First-principles data

Crystal	Space group	Case	Functional	Remark	Result
TiN(111), with a full layer of O in the places of the next N, and H on one O in three	-	gain peak (mostly the antisymmetric deformation of CH3 bonded to Si) in the infrared difference spectrum (after less before, reacting groups only, field normal to the surface, 20 cm-1 line width) of the step O-H* + SiMe3(NMe2) → O-SiMe3* + HNMe2, 0.9 nm² cell	r2SCAN+rVV10	such values missed their lab check in r2SCAN+rVV10; an idealized termination; the product may have lower forms	harmonic frequency 1467 1/cm
protonolysis reaction Ta(CH3)2Cl2F(g) + HF(g) → Ta(CH3)Cl2F2(g) + CH4(g)	-	-	CCSD(T)//ωB97X-D3(BJ)	the same calculation in ωB97M-V missed its lab check on activation energies; its basis overbinds saddles with such heavy atoms, so the barrier is probably too low	H(TS) − H(separated reactants) at 298 K on the singlet (S = 0) surface 16.2 kJ mol⁻¹
wurtzite AlN	P63mc, #186	zirconium–hydrogen complex (Zr_Al–H_i), charge +1, spin 1/2, about Cs symmetry, nucleus: Zr with 5 N at 2.04 to 2.90 Å and 1 H at 2.09 Å, part of the defect, 2.09 Å from the atom with the most spin	HSE06	this charge is never the stable one	local spin population from Voronoi analysis 0.019 electrons; PAW-sphere s spin population of the atom 0.001 electrons; atomic p spin population ρ_p (PAW sphere) 0.007 electrons; d-orbital spin population in the atom's PAW sphere 0.008 electrons; atomic f spin population ρ_f (PAW sphere) 0.003 electrons
threefold-coordinated C atom with one dangling bond and three Si neighbours, near the interface between SiO2 and the polar (0001) and (000-1) faces of 4H-SiC (model no. 3)	-	0.8 Å into the 4H-SiC from interface 2, the C face, (000-1), of 4H-SiC against SiO2, total charge 0, reaction: C• + H2 → C-H + H	r2SCAN	one path at one site in one model; the same calculation in HSE06 missed its lab check	E_TS − E_IS 0.21 eV; ΔE = E_final − E_initial 0.03 eV
AlH(CH3)2* → Al(CH3)2* + H* on Al/Sc-terminated Al3Sc(111) with 4.3 preadsorbed N(CH3)2 per nm²	-	slab area 1.16 × 10⁻¹⁴ cm² per cell	harmonic transition-state theory on rev-vdW-DF2	this method missed its lab check on clean surfaces' barriers	lg(k_fwd/s⁻¹) at 200 °C 11.1; lg(k_fwd/s⁻¹) at 300 °C 11.3; lg(k_fwd/s⁻¹) at 400 °C 11.5; log10 k_b (s⁻¹ per site, unit coverages) at 300 °C 10.4
Si2H6* dissociating to SiH3SiH2* + H* on Ni/Si-terminated NiSi(111) at 1.9 Me-amd/nm²	-	1.54 nm² cell, Me-amd: N,N'-dimethylacetamidinate	harmonic transition-state theory on rev-vdW-DF2	this method missed its lab check on clean surfaces' barriers; an adsorbed state may be short-lived; the layer rearranges into a higher form than its reference, and a lower one may exist; the search may have missed a lower arrangement of the layer; getting through the layer probably has a higher barrier	lg(k_fwd/s⁻¹) at 200 °C 9.8; lg(k_fwd/s⁻¹) at 300 °C 10.0; lg(k_fwd/s⁻¹) at 400 °C 10.2
O penetration into Ru(0001)	-	15.7 oxygen adatoms per square nanometer (9 per cell), all left on the surface but the most weakly bound, which moves from its best surface site to its best buried site no deeper than 2.15 Å	r2SCAN+rVV10 + harmonic transition-state theory on rescaled rev-vdW-DF2 geometries and vibrations	not checked against measurements	log₁₀(k/s⁻¹) at 200 °C -41.2; log₁₀(k/s⁻¹) at 300 °C -31.7; log₁₀(k/s⁻¹) at 400 °C -25.1
hexagonal GaN	-	aluminum–zinc complex (Al_Ga–Zn_Ga), charge 0, spin 1/2, about C1 symmetry, nucleus: Ga with 4 N at 1.95 Å, 5.04 Å from the atom with the most spin	HSE06	the sign means little, as η is near 1	e²qQ/h for ⁶⁹Ga 1.41 MHz; quadrupolar asymmetry parameter η_Q 0.91
GaP	F-43m	Ni on Ga's site at the P core of the perfect 60° dislocation, Burgers vector 1/2⟨110⟩, line along ⟨110⟩, glide plane (111), core structure: glide set, with a 5/7 ring and a single period, one defect per 15.4 Å of line	r2SCAN	this method missed its lab check in Si; includes the potential of a charged line, which depends on the cell	E_b to the dislocation (E_b > 0 attractive), E_F at midgap, q_core = +1, q_bulk = -1 0.56 eV; defect–dislocation interaction energy at defect charge q = -1, with attraction counted as positive 0.67 eV
amorphous In-Ga-Zn-O (In:Ga:Zn = 2:3:1)	-	O atom (of a hydroxyl; neighbours Ga at 1.88 Å (which has 4 O), In at 2.22 Å (5 O); H at 0.978 Å; 0.98 Å from the defect) at interstitial H (charge +1; as a hydroxyl; nearest metals Ga at 2.3 Å, Zn at 2.5 Å, In at 2.6 Å, Ga at 3.0 Å and In at 3.2 Å), spectral broadening 1 eV, measured ZnO peak used as the energy calibration standard	LAK with a full core hole on r2SCAN geometries	such values missed their lab check; a learned potential made the glass	photon energy at which the O K-edge absorption cross section first reaches 0.25 Mb 533.79 eV; absorption-weighted mean photon energy ⟨E⟩ at the O K edge from 528 to 548 eV 539.13 eV; 1st peak energy in O K-XANES (of 2 peaks) 536.6 eV; O K-edge XAS peak position (peak 2 of 2) 546.2 eV
cleavage of SiH3Cl* into SiH2Cl* + H* on a tetragonal MoSi2(112) slab terminated by Si and pre-covered by 9.7 CO per nm²	-	slab area 1.24 × 10⁻¹⁴ cm² per cell	rev-vdW-DF2	this method missed its lab check on clean surfaces' barriers; the surface itself rearranges; the layer rearranges into a lower form than its reference; an adsorbed state may be short-lived; the layer has a lower arrangement that the search missed; counts from the reactant's rearranged layer; the top may be too high, as its layer is in a higher form than the reactant's; may include a further rebuilding of the surface; the top lies below the separated reactants or products	transition-state energy relative to the adsorbed reactant 1.17 eV
amorphous In-Ga oxide (In:Ga = 3:1)	-	In atom (bonded to 4 O; 3.92 Å from the defect) at interstitial H (charge -1; as H on metal; nearest metals In at 1.8 Å, In at 2.1 Å, In at 2.3 Å, In at 2.8 Å and In at 3.5 Å)	r2SCAN	such values missed their lab check, which had only other elements; a learned potential made the glass; usually not the lowest form at this charge	nuclear quadrupole interaction constant C_Q(¹¹⁵In) -284 MHz; η_Q 0.41
reaction Rh(C2H4)2(acac)* → Rh(CH3C(O)CHC(CH2)O)(C2H4)2* + H* on Rh(211) precovered with 7.9 O per nm²	-	1.78 nm² cell, acac: acetylacetonate	harmonic transition-state theory on r2SCAN+rVV10//rev-vdW-DF2	the same calculation in rev-vdW-DF2 missed its lab check on clean surfaces' barriers; the surface itself rearranges; the slab's lower magnetic state isn't used; may be too fast, as any rise to the separated fragments isn't counted	lg(k_fwd/s⁻¹) at 200 °C -1.7; lg(k_fwd/s⁻¹) at 300 °C 0.7; lg(k_fwd/s⁻¹) at 400 °C 2.5
OH-terminated α-cristobalite SiO2(101) with 4.9 single Si-OH groups per nm²	-	band of the antisymmetric C-H stretch of CH3 bonded to Hf (2 modes per cell) at the reacting site after the step O-H* + Hf(MeCp)2Me(OMe) → O-Hf(MeCp)2Me* + MeOH, computational cell 1.6 nm² in area	r2SCAN+rVV10	such values missed their lab check in r2SCAN+rVV10; the product may have lower forms	minimum harmonic wavenumber among the band's modes 3064 1/cm; highest harmonic normal-mode frequency within the band 3082 1/cm; harmonic vibrational frequency for an electric field normal to the surface 3082 1/cm; harmonic frequency ω as probed by a surface-parallel IR field 3067 1/cm
pristine CoSi2(111) terminated by a complete Si–Co–Si triple layer	-	surface Si atom (bonded to 3 Co and 3 Si, and to Ti of the adsorbate; level with the adsorbate-free surface's top heavy atom) beside intact adsorbed TiBr4, coverage = 0.91/nm2	r2SCAN ΔSCF on r2SCAN+rVV10 geometries	its lab check passed, but had no case like this; partly dissociated, with a bond stretched by over 18%; at best metastable, as a reacted form is lower	Si 2p3/2 core-level binding energy relative to E_F (calibrated against one experimental peak) 98.87 eV; ΔE_B(Si 2p3/2) relative to the substrate line -0.52 eV; initial-state contribution to the Si 2p3/2 core-level shift relative to the substrate peak -0.23 eV; Si 2p3/2 XPS shift due to final-state effects, measured from the substrate's own peak -0.29 eV
gas-phase ligand exchange ScCp3 + AlCl3 → ScCp2Cl + AlCpCl2	-	-	ωB97X-D3(BJ)	-	Sc–Cl internuclear separation for the new bond in the first-listed product 2.37 Å; Mayer bond index for the Sc-Cl bond formed in the first product 1.00; Hirshfeld stockholder charge on the first product's scandium atom 0.44 e; distance between the newly bonded Al and C atoms in the second product 2.19 Å; Mayer bond order (MBO) of the newly formed Al–C bond in the second product 2.18; partial atomic charge of aluminum in the second product (Hirshfeld method) 0.46 e
fifth intermediate in the aqueous cleavage of the Si-N bond of Si(NH2)3-NHBH2 (a cluster model of SiBN) by water (helped by H3PO4)	-	3 further explicit waters, etchant at 1 mol/L, associative path; at this point: adduct	B3LYP-D4/C-PCM	-	interatomic distance r(Si-N) for the bond to the departing group 2.147 Å
ordered Hf0.5Zr0.5O2	Pc, #7	scandium–strontium complex (Sc_Hf–Sr_Hf), ordered alloy, ground-state structure in each charge state	HSE06	the pair may not be bound; not checked against measurements	(-1/-3) charge transition level above the VBM at -1.5% hydrostatic volume change 1.647 eV; (-1/-3) charge transition level above the VBM at +1.5% hydrostatic volume change 1.597 eV; (-1/-3) charge transition level above the VBM at -2% biaxial strain in the (001) plane 1.707 eV; (-1/-3) charge transition level above the VBM at +2% biaxial strain in the (001) plane 1.545 eV; CTL (-1/-3) referenced to the valence band edge at -1% strain, uniaxial loading along [100] 1.592 eV; CTL (-1/-3) referenced to the valence band edge at +1% strain, uniaxial loading along [100] 1.644 eV
bare monoclinic HfO2(-111)	-	surface Hf atom (bonded to 6 O, and to N of the adsorbate; 0.9 Å below the adsorbate-free surface's top heavy atom; one of 2 alike) beside the adsorbed product of the step SiH(NMe2)3 → SiH(NMe2)2* + NMe2*, coverage 0.76 per nm²	PBEsol ΔSCF on r2SCAN+rVV10 geometries	its lab check passed, but had no case like this; the product may have lower forms; less sure for a transition metal in a compound	ΔE_B(Hf 4f7/2) relative to the substrate line 0.21 eV
amorphous Ga-Zn oxide (Ga:Zn = 5:1)	-	O atom (bonded to 2 Ga; 3.20 Å from the defect) at an O vacancy with one H 2.9 Å away (charge -1; as H on metal; the missing O was bonded to 3 Ga; the metals nearest to the vacant site are Ga at 1.5 Å, Ga at 1.6 Å, Ga at 2.1 Å, Ga at 3.1 Å and Ga at 3.5 Å)	HSE06 on r2SCAN geometries	such values missed their lab check; a learned potential made the glass; metals trap two of the electrons	nuclear quadrupole coupling constant C_Q of ¹⁷O 5.29 MHz
amorphous In-Ga mixed oxide with a molar In-to-Ga ratio of 1:5	-	O atom (bonded to 3 Ga; 3.18 Å from the defect) at interstitial H (charge -1; as H on metal; nearest metals Ga at 1.5 Å, Ga at 2.7 Å, Ga at 2.8 Å, Ga at 2.9 Å and Ga at 3.1 Å)	LAK on r2SCAN geometries	such values missed their lab check; a learned potential made the glass; usually not the lowest form at this charge	nuclear quadrupole coupling constant C_Q of ¹⁷O 5.31 MHz
amorphous InGaZnO4	-	In atom (bonded to 6 O; 3.98 Å from the defect) at an O vacancy holding one H (charge -1; as H on metal; the missing O was bonded to 1 In, 2 Ga and 1 Zn; nearest metals Zn at 1.9 Å, Ga at 1.9 Å, In at 2.5 Å, Ga at 2.9 Å and Ga at 3.1 Å)	r2SCAN	such values missed their lab check, which had only other elements; a learned potential made the glass; it may ionize in a larger cell; metals trap two of the electrons, and in HSE06 such forms are almost never as stable as charge +1; includes a lasting rearrangement of the glass	nuclear quadrupole interaction constant C_Q(¹¹⁵In) 166 MHz; η_Q 0.88
rearranged form of bare C54-TiSi2(001), after adsorbing 11.5 Br per nm²	-	reaction Br(g) → Br(surface), 1.57 nm² cell	r2SCAN+rVV10	not checked against measurements; a rebuilt layer, which a real surface needn't reach	average reaction energy from zero to this coverage -3.01 eV
zinc-blende BP	-	platinum interstitial (Pt_i), using elemental reference phases for the atomic chemical potentials	HSE06	a lower state may be missing; a hybrid suits this metal reservoir poorly; not checked against measurements	formation energy (E_F = E_g/2) 6.36 eV; preferred defect charge q with the electron chemical potential at mid-gap 0.00 e; formation energy E_f of the defect with charge +2 for a Fermi level at the top of the valence band 5.85 eV; formation energy E_f of the defect with charge +1 for a Fermi level at the top of the valence band 5.97 eV; formation energy E_f of the defect with charge 0 for a Fermi level at the top of the valence band 6.36 eV